Calculated properties

According to PBEsol, a Zr dopant on a Ti site (Zr_Ti) (7-fold site) in Ti5Te4 [No. 87] (1 in 15) has a substitution energy E_sub of -0.12 eV.
At the r²SCAN+D3(BJ) level, a S dopant on a Se site (S_Se) (site 5 of 7) in ordered W0.75Mo0.25Se1.75Te0.25 [No. 6] (1 in 28) shows a substitution energy E_sub of -0.52 eV.
According to r2SCAN, a Pd dopant on a Rh site (Pd_Rh) (8-fold site) in ScRh4Ga3 [No. 166] (1 in 16) has a substitution energy E_sub of 0.56 eV.
According to HSE06, a Te dopant on a Se site (Te_Se) in ordered Mg0.75Zn0.25Se [No. 215] (1 in 16) (remark: doubtful: it includes the strain energy of another functional's geometry) has a substitution energy E_sub of 0.81 eV.
According to SOGGA, a P dopant on an As site (P_As) in YPdAs [No. 129] (1 in 8) has a substitution energy E_sub of -0.18 eV.
At the r²SCAN+rVV10 level, an Au dopant on a Zr site (Au_Zr) (8-fold site) in D88 Zr5Si3 (1 in 20) shows a substitution energy E_sub of 1.93 eV.
According to HSE06, a W dopant on a Hf site (W_Hf) (6-fold site) in Hf10VSnSb4 [No. 5] (1 in 20) has a substitution energy E_sub of 1.19 eV.
At the PBEsol level, a Pb dopant on a Ti site (Pb_Ti) in ScHf2Zr4Ti [No. 123] (1 in 4) shows a substitution energy E_sub of -0.81 eV.
At the SCAN level, Ni substituting for Si in tetragonal SiS2 [I-42d] (1 in 8) (remark: doubtful: it includes the strain energy of another functional's geometry) shows a substitution energy E_sub of 3.08 eV.
According to WC, Sn substituting for P in Cu3P [P63cm] (1 in 6) (remark: doubtful: it includes the strain energy of another functional's geometry) has a substitution energy E_sub of 0.89 eV.
At the r²SCAN+SOC level, a Ge dopant on a C site (Ge_C) (next to 1 Ti and 3 W) in WTiSiC3 [No. 156] (1 in 12) shows a substitution energy E_sub of 1.64 eV.
At the r2SCAN level, a Fe dopant on a Mo site (Fe_Mo) in ordered W0.75Mo0.25S0.75Se1.25 [No. 6] (1 in 4) (remark: doubtful: it includes the strain energy of another functional's geometry) shows a substitution energy E_sub of 3.22 eV.
According to GAM, Mn substituting for Ni (site 2 of 2) in TiCoNi6 [P4/mmm] (1 in 24) (remark: doubtful: it includes the strain energy of another functional's geometry) has a substitution energy E_sub of -0.03 eV.
At the PBEsol level, Al substituting for Ge (next to 2 Ge, 4 Mo and 5 Ti) in Ti4Mo2Ge5 [C2/c] (1 in 20) shows a substitution energy E_sub of 0.35 eV.
At the r2SCAN level, a Cd dopant on an In site (Cd_In) in Ni3Sn-type Ni3In (1 in 6) shows a substitution energy E_sub of 0.79 eV.
At the optPBE-vdW level, a P dopant on a Se site (P_Se) in Cu3AsSe4 [No. 215] (1 in 16) (remark: doubtful: it includes the strain energy of another functional's geometry) shows a substitution energy E_sub of 0.57 eV.